Task: estimate the r²SCAN result for Mn₂CoGaC in P4/mmm.
Answer: quadrupole coupling size (Co) 95.4 MHz, highest NQR line (Co) 20.5 MHz, field gradient Vzz (Ga) -1.27 ×10²¹ V/m², field gradient's asymmetry (Ga) 0.00, quadrupole coupling size (Ga) 5.24 MHz and highest NQR line (Ga) 2.62 MHz

Task: estimate the r2SCAN+rVV10 result for C₇H₁₀BrNO₄S in P1̄.
Answer: quadrupole coupling size (S) 8.32 MHz, highest NQR line (S) 4.26 MHz, field gradient Vzz (Br) 73.5 ×10²¹ V/m², field gradient's asymmetry (Br) 0.13, quadrupole coupling size (Br) 549 MHz and highest NQR line (Br) 275 MHz

Q: What does r2SCAN+U+rVV10 give for Cs₂CoBr₄Cl₂ in Immm?
A: The quadrupole coupling size (Co) is 104 MHz, the highest NQR line (Co) is 22.3 MHz, the field gradient Vzz (Br) is 38.2 ×10²¹ V/m², the field gradient's asymmetry (Br) is 0.41, the quadrupole coupling size (Br) is 285 MHz and the highest NQR line (Br) is 146 MHz.

Task: estimate the r²SCAN result for SrCaBiAmO₆ in P1̄.
Answer: quadrupole coupling size (Ca) 3.70 MHz and highest NQR line (Ca) 0.779 MHz